DFT results

[MACE-MPA-0 (machine-learned potential)] Ga2SnBi2 [I4/mmm], In substituting for Sn, 1 in 5: ΔE_sub = -0.3 eV
[r2SCAN] TaNb₂MoCo₁₂ [I4mm], neutral vacant Nb site (Va(Nb)) (site 2 of 2), 32-atom cell, from the pure elements (remark: doubtful: the cells may be in different spin or electronic states, so their differences needn't come from the stated change): formation energy = 1.8 eV
[r2SCAN] Sc₄Pt₂Zn [R3̄m], Zr on the Sc site (Zr(Sc)) (11-fold site), 1 in 16: ΔE_sub = 0.6 eV
[r2SCAN+rVV10] CaZn [P6₃/mmc], Mg on the Ca site (Mg(Ca)), 25% Mg: electronic DOS in a window of about ±0.4 eV centered on the Fermi energy = 0.581 states/eV per atom
[PET-OMat-S (machine-learned potential)] BaPdCuGa₂ [Cmme], Ni on the Pd site (Ni(Pd)), 1 in 6: ΔE_sub = 0.9 eV
[r2SCAN+rVV10] SnGeO₃ [P2₁/c]: mean spacing of neighbouring layers = 6.659 Å
[PBEsol] Sc₃ZrPd₁₂ [P4/mmm], neutral antisite Zr on the Pd sublattice (Zr(Pd)) (site 2 of 5), 32-atom cell, from the pure elements: formation energy = 1.7 eV
[PBEsol] Fe2TlS3 [Cmcm], neutral S vacancy (4-fold site), 24-atom cell, from the pure elements (remark: doubtful): formation energy = 3.6 eV
[r2SCAN] Hf₃Ti₃GeSi₂ (101̄0) [P6̄2m], 6.0 Å film: WF = 4.0 eV
[MS-B86bl] CoCrP₂ [P2₁/m]: electronic DOS in a window of about ±0.2 eV centered on the Fermi energy = 0.581 states/eV per atom
[PBEsol] TiNbGe [P6̄2m]: lowest optical-branch frequency at the BZ center (negative for an imaginary mode) = 122.2 cm⁻¹
[N12] Zn₈InGa₃Mg₄ [P1̄] (remark: doubtful: it includes the strain energy of another functional's geometry): energy of mixing ΔE_mix (reference states: Zn₂GaMg and Zn₂InMg, both in space group C2/m) = 5.363 meV/atom
[r2SCAN+D3(BJ)] Y₂O₂BrI [P4mm], two-dimensional structure, 2 layers: electron band mass = 2.56 m_0
[r2SCAN] Li₄OsH₆ [R3̄c], Rh on the Os site (Rh(Os)), 1 in 4: ΔE_sub = 0.8 eV
[r2SCAN] Cd₅Hg₂Te₇ [Cm], neutral antisite Hg on the Te sublattice (Hg(Te)) (site 6 of 7), 42-atom cell: mean outward displacement of first-shell atoms from the defect site = 0.042 Å, displacement d_max of the most displaced host atom = 0.138 Å
[r2SCAN] Fe₂Ni₅ [C2/c]: net magnetic moment μ = 1.4 μB/atom
[r2SCAN+rVV10] CoIn₂O₄ [Fd3̄m], neutral vacant In site (Va(In)), 28-atom cell, from the pure elements (remark: doubtful: it includes the strain energy of another functional's geometry): formation energy = 4.9 eV
[PBEsol] YScIn2N4 [I-4m2]: bulk modulus = 179 GPa
[vdW-DF-cx] MgPt₆Al [P4/mmm], neutral vacant Pt site (Va(Pt)) (next to 4 Al and 8 Pt), 32-atom cell, from the pure elements (remark: doubtful: it includes the strain energy of another functional's geometry): formation energy = 1.7 eV
[r2SCAN+D3(BJ)-ATM] Y₃CuGeS₇ [P6₃]: calculated width of the largest electronic gap close to E_F = 2.174 eV, calculated energy gap between occupied and unoccupied states = 2.174 eV; vs measured: band gap 2.12 eV (hexagonal, approximate value)
[HSEsol] B2 VRu [Pm3̄m]: electronic DOS in a window of about ±0.4 eV centered on the Fermi energy = 1.121 states/eV per atom
[BEEF-vdW] CoPd₂Ni₅ (001) [Immm], 7.5 Å film: WF = 4.9 eV
[r2SCAN] Pt2AuTe3 [P-3m1], S substituting for Te, 1 in 18: electronic DOS in a window of about ±0.4 eV centered on the Fermi energy = 0.364 states/eV per atom
[PBEsol] Zr₅GeN₈ [I4̄]: calculated band gap = 0.7 eV
[r2SCAN+D3(BJ)] BiNO₄ [Aem2], two-dimensional structure, 1 layer: E_form = -0.7 eV per atom
[PBEsol] MnFe₂PtPd₂ [P1̄]: V/N = 14 A^3/atom
[PBEsol] MgTaPd₆ [P4/mmm], In on the Mg site (In(Mg)), 1 in 4: electronic DOS in a window of about ±0.4 eV centered on the Fermi energy = 0.460 states/eV per atom
[PBEsol] SrPdGa₂ (112̄0) [R3̄m], 8.6 Å film: WF = 3.5 eV
[PBEsol] Al₅P₄Sb (010) [Cm], 5.9 Å film: E_vac − E_VBM = 5.4 eV
[SCAN] ScRu3Sn2 [P-3m1] (remark: doubtful): electronic DOS in a window of about ±0.4 eV centered on the Fermi energy = 0.475 states/eV per atom
[TASK] CdHg4STe4 [Imm2] (remark: doubtful: the gap is so narrow that the bands may be crossed or inverted): calculated direct gap E_g,dir = 0.047 eV
[HSE06] Zr₂ZnIn (100) [I4/mmm], 6.5 Å film (remark: doubtful: it includes the strain energy of another functional's geometry): surface energy σ = 1.5 J/m²